Computed values

Formula  Space group  Case  Functional  Remark  Result
first transition state in the aqueous cleavage of the Si-H bond of Si-H at a corner of a ten-atom cage cut from silicon and capped with H, as on a (111) face (a cluster model of silicon) by NH2O⁻  -  3 further explicit waters, etchant at 1 mol/L, associative path; at this point: Si-O forms  B3LYP-D4/C-PCM  -  r(Si–H_leaving) 1.489 angstrom; magnitude of the unstable-mode frequency 85 cm⁻¹; bond-forming Si–O distance 2.495 angstrom; angle between the incoming and leaving groups at the reaction center 75 deg
reaction Ti(N(CH3)2)2Cl2(g) + 2 (CH3)2NNH2(g) → TiN(s) + 4 CH3NCH2(g) + 2 H2(g) + 1/6 N2(g) + 2 HCl(g) + 2/3 NH3(g)  -  -  r2SCAN+rVV10//rev-vdW-DF2  this method missed its lab check, putting depositions too far uphill  reaction energy from total electronic energies 3.40 eV; reaction free energy ΔG(T = 200 °C, pi = 1 bar for each gas) -1.39 eV; reaction free energy ΔG(T = 300 °C, pi = 1 bar for each gas) -2.19 eV; reaction free energy ΔG(T = 400 °C, pi = 1 bar for each gas) -3.00 eV
interstitial H in the near-interface region of a pseudomorphic Al0.25Ga0.75As/GaAs(001) heterostructure  -  site 7.0 Å into the GaAs layer from interface 2, +1 charge state bonded to 1 As + 1 Ga, -1 charge state bonded to 1 Ga  HSE06  one site in one model  total spin magnetic moment (q = +1) 0.00 μB; H–As bond length, the shortest bond of the H atom, in charge state +1 1.527 angstrom; atomic charge of H in the intrinsic atomic orbital basis, charge state +1 -0.05 e
gas-phase dissociative electron attachment e⁻ + BMe2(OPh) → BMe2 + OPh⁻  -  -  B2GP-PLYP-D3(BJ)//ωB97X-D3(BJ)  not checked against measurements  thermochemical onset at 0 K 2.80 eV
AlN(0001) with 75% of the surface Al atoms terminated by NH2 and 25% by NH3, after adsorption of 6.0 HCl/nm²  -  removal of one surface atom as NH3(g), in-plane supercell area: 1.00 nm2  HSE06//r2SCAN+rVV10  not checked against measurements; an upper bound; the polar slab has an unscreened field  removal energy at the easiest site found, with any ligands taken from the surface 0.46 eV
4H-SiC  -  boron–germanium complex (B_Si–Ge_Si), 4H polytype, charge 0, spin 1/2, on the hexagonal site of Si and the hexagonal site of Si, about C1 symmetry, nucleus: Si with 4 C at 1.86 to 1.90 Å, 1.86 Å from the atom with the most spin  r2SCAN on HSE06 geometries  -  local spin population from Voronoi analysis 0.004 electrons
O vacancy in the near-interface region of amorphous Al2O3 on a single WSe2 layer  -  2.1 Å into the amorphous Al2O3 from interface 1, total charge +1, reaction: H in the O vacancy → the vacancy + H on a nearby anion  r2SCAN+rVV10  one path at one site in one model; may include a change elsewhere in the stack; an end point may not be fully relaxed; the path dips below its start; the reactants have a lower arrangement; not checked against measurements  barrier for the forward reaction 2.30 eV
RhCl(PF3)* → RhCl* + PF3* on Rh(100)  -  -  rev-vdW-DF2  an earlier saddle may be higher  dTS(Rh-F), breaking bond 2.54 angstrom; magnitude of the imaginary vibrational wavenumber at the saddle point, slab kept rigid 16 cm⁻¹; net charge on the adsorbate at the saddle point (Bader partitioning) -0.27 e; zero-point vibrational energy correction to the forward reaction barrier -0.03 eV
Pd2Si  P-62m  W_i diffusion  RPBE on r2SCAN geometries  not checked against measurements; a lower, disordered structure isn't counted; the whole cell distorts, so it may depend on the cell's size  migration barrier within the (001) plane 1.86 eV; Em (3D) 2.13 eV; highest saddle-point energy along the W diffusion path relative to bulk W 4.40 eV
elimination of one (CH3)3CN ligand from surface-bound Mo((CH3)3CN)2(N(CH3)2)2, leaving Mo((CH3)3CN)(N(CH3)2)2* and (CH3)3CN* on Mo(110) with a 14.3 Zn/nm² precoverage  -  periodic surface cell of 1.75 square nanometres  harmonic transition-state theory on optB88-vdW//rev-vdW-DF2  the same calculation in rev-vdW-DF2 missed its lab check on clean surfaces' barriers; may be too fast, as any rise to the separated fragments isn't counted  decadic logarithm of the forward rate coefficient in s⁻¹ at 200 °C -10.3; decadic logarithm of the forward rate coefficient in s⁻¹ at 300 °C -6.5; decadic logarithm of the forward rate coefficient in s⁻¹ at 400 °C -3.8; log10 of the reactive sticking coefficient at 300 °C -17.0
TiSi2O6 (amorphous)  -  reaction Ti-O + NH3 → Ti-NH2 + H-O of one molecule with one Ti-O bond, attack at Ti with 4 O nearest neighbors, breaking a typical 1.79 Å bond to O, which has 1 Si and 1 Ti as neighbors and a bond angle of 129°  PBE0-D3(BJ) on r2SCAN+rVV10 geometries  not checked against measurements; a learned potential made the glass; other bonds change too; the search is unsure in glasses with a metal  energy of the molecular precursor state relative to the gas-phase molecule plus the empty glass -1.07 eV
B3 AlSb  -  iron dopant on an aluminum site, charge state -1, 4 unpaired electrons, free-carrier scattering neglected, defect concentration 1 × 10²⁰ cm⁻³  r2SCAN + T-matrix and Boltzmann transport  this method missed its lab check on dopants that give free carriers; the defect's scattering is probably a little low; leaves out scattering by the defect's spin or reorientation  kL (T = 200 K) 45.7 W/(m K); kL (T = 400 K) 25.9 W/(m K); kL (T = 600 K) 17.8 W/(m K)
SiH3N(CH3)2* → N(CH3)2* + SiH3* on Cl-precovered, Si-terminated NbSi2(10-12) (9.1 Cl/nm²)  -  periodic surface cell of 1.53 square nanometres  harmonic transition-state theory on RPBE//rev-vdW-DF2  the surface itself rearranges; an adsorbed state may be short-lived; the layer has a lower arrangement that the search missed; the layer rearranges into a higher form than its reference, and a lower one may exist; the search may have missed a lower arrangement of the layer; may include a further rebuilding of the surface; may be too fast, as any rise to the separated fragments isn't counted; the reactant is unbound in this method, so this means little  decadic logarithm of the forward rate coefficient in s⁻¹ at 200 °C -12.0; decadic logarithm of the forward rate coefficient in s⁻¹ at 300 °C -8.2; decadic logarithm of the forward rate coefficient in s⁻¹ at 400 °C -5.6
RuF5(ad) + Al(CH3CH(CH2)CH3)2(ad) → RuF4(ad) + Al(CH3CH(CH2)CH3)2F(ad) on RuAl(100) (Al-terminated)  -  -  r2SCAN+rVV10//rev-vdW-DF2  the same calculation in rev-vdW-DF2 missed its lab check; a lower minimum lies just before the saddle; only an estimate, as no saddle converged  activation energy relative to the separately adsorbed reactants 0.24 eV
non-crystalline In-Ga oxide of metal composition In:Ga = 1:1  -  O atom (bonded to 3 In; 3.18 Å from the defect) at an O vacancy holding two H (charge +2; as one H on metal and a hydroxyl; the missing O was bonded to 2 In and 2 Ga; nearest metals Ga at 2.0 Å, In at 2.3 Å, Ga at 2.3 Å, In at 3.0 Å and In at 3.3 Å)  r²SCAN  not checked against measurements; a learned potential made the glass; without the cell's charged background, about 0.2 eV higher per unit of positive charge; with the core hole its sign may differ  initial-state O 1s core-level binding energy shift relative to the O average in the defect-free film -0.33 eV; initial-state chemical shift of the O 1s XPS binding energy from the same atom's defect-free value -0.13 eV
cubic Y2O3  Ia-3  scandium dopant on an yttrium site, lowest formation energy configuration for each q  HSEsol  the supercell may bias an open shell's anisotropy; not checked against measurements  lowest principal value of the force dipole tensor at defect charge q = +1, Fermi level at the top of the valence band (positive when it dilates the crystal) -9.9 eV; intermediate principal component of the defect elastic dipole in charge state +1, Fermi energy at the valence-band maximum, positive for a defect that expands the host -5.3 eV; largest elastic dipole eigenvalue at charge +1, Fermi energy at the valence-band maximum (positive if the lattice expands) -3.3 eV
dissociation of adsorbed SiH3Cl into adsorbed SiH2Cl and adsorbed H on the Si-terminated (011) surface of MnP-type RhSi (b < a < c setting) precovered with 15.2 F per nm²  -  periodic surface cell of 1.58 square nanometres  rev-vdW-DF2  this method missed its lab check on clean surfaces' barriers; the layer has a lower arrangement that the search missed; the surface itself rearranges; counts from the reactant's rearranged layer; the top may be too high, as its layer is in a higher form than the reactant's; may include a further rebuilding of the surface; the layer is metastable; a lower path, on which other bonds change too, may exist; only an estimate, as no saddle converged; a reactant or product has no intact minimum  apparent activation barrier, referenced to the gas-phase reactant 1.62 eV
ZrSiO4  I41/amd  Pt on Si's site  G0W0@r2SCAN + r2SCAN relaxation energies  spin-orbit coupling matters here, and is left out; less sure for a partly filled d or f shell; a charge may not be stable; the host's gap may be too narrow; not converged with the cell's size; not checked against measurements  transition level ε(-2/-3) measured from the VBM 5.34 eV
reaction Al(N(CH3)2)(iPr-amd)* → Al(N(CH3)2)* + iPr-amd* on Al/Cu-terminated η2-CuAl(001) (axes b < c < a)  -  iPr-amd: N,N'-diisopropylacetamidinate  rev-vdW-DF2  the barrier may be too low, as DFT didn't follow the whole path; DFT didn't follow the whole path  dTS(Al-N), breaking bond 2.76 angstrom; magnitude of the imaginary vibrational wavenumber at the saddle point, slab kept rigid 32 cm⁻¹; net charge on the adsorbate at the saddle point (Bader partitioning) -1.33 e; zero-point vibrational energy correction to the forward reaction barrier -0.04 eV
wurtzite-structure ZnO with 8.33% of its cation sites occupied by Ca  -  ε = 0% (biaxial), (0001) film, Zn44Ca4O48 SQS supercell, collective wurtzite-to-wurtzite inversion via the layered-hexagonal geometry  LDA  not checked against measurements  polarization reversal barrier 234.9 meV per formula unit; energy of the polarization-reversed state with respect to the starting state, for a fixed dopant arrangement 0.0 meV per formula unit; ½ΔP on switching, c-axis component 83.7 μC/cm2
a-InGaZnO4  -  O atom (neighbours Ga at 1.83 Å (which has 3 O), Ga at 1.92 Å (5 O), In at 2.17 Å (5 O); 2.92 Å from the defect) at an O vacancy holding one H (charge 0; as H on metal; the missing O was bonded to 1 Ga and 3 Zn; nearest metals Zn at 1.7 Å, Zn at 1.9 Å, Ga at 2.1 Å, Zn at 2.2 Å and In at 3.4 Å)  HSE06 on r2SCAN geometries  not checked against measurements; a learned potential made the glass; it may ionize in a larger cell; this form is never the stable one in HSE06  Fermi contact coupling A_iso of ¹⁷O -40.9 MHz; smallest-magnitude ¹⁷O A-tensor principal component -34.8 MHz; ¹⁷O hyperfine principal value (intermediate in magnitude) -35.1 MHz; ¹⁷O hyperfine principal value (largest in magnitude) -52.8 MHz
In atom dissolved interstitially in amorphous Ru80P20  -  initially placed in the largest voids and relaxed, averaged over sites  PBEsol on r2SCAN geometries  not checked against measurements; a learned potential made the glass; other atoms move most in some hops  insertion energy at the transition state of the easiest hop, with respect to bulk In 2.86 eV
elementary step CH3CCH* → CH3CC* + H* on NiAl(110) (Al/Ni termination, Al(CH3) precoverage 5.3 nm⁻²)  -  periodic surface cell of 0.94 square nanometres  optB88-vdW//rev-vdW-DF2  not checked against measurements  ΔEr (each adsorbed species calculated separately) 0.55 eV
monoclinic HfO2  P2_1/c  niobium–yttrium complex (Nb_Hf–Y_Hf), charge +1, spin 1/2, about C1 symmetry, nucleus: Y with 7 O at 2.16 to 2.37 Å, part of the defect, 2.37 Å from the atom with the most spin  r2SCAN on HSE06 geometries  -  local spin population from Voronoi analysis -0.005 electrons